| Compound | Symmetry | Case | Method | Work function [eV] |
|---|---|---|---|---|
| TaMoTe4 | Pmn2_1 | 2D slab, thickness 1 layer | r2SCAN+SOC | 4.93 |
| CaYIr | - | thin (110)-oriented layer, approximately 7 Å thick, with Sr on the outermost Ca sites | DFT (r2SCAN) | 2.72 |
| Ba2SnBi2(0 0 1) | Immm | 10.2 Å slab | DFT (r2SCAN) | 1.39 |
| TaSiP | - | thin (100)-oriented layer, thickness ≈ 8 Å, indices referred to the ordered cell, W substituted for the outermost Ta | DFT (PBEsol) | 4.83 |
| Hf4VC5 | - | thin (001)-oriented layer, roughly 11 Å in thickness, corresponding to a {100} face of the cubic parent | mBEEF | 4.03 |
| MgZnGa(11-20) | P-6m2 | 6.5 Å slab | DFT (PBEsol) | 4.21 |
| Ti3VC2N2(0 1 0) | Cm | 4.5 Å slab | DFT (PBEsol) | 3.86 |
| CaYCu2Ge2(11-20) | P-3m1 | 6.3 Å slab | WC | 3.78 |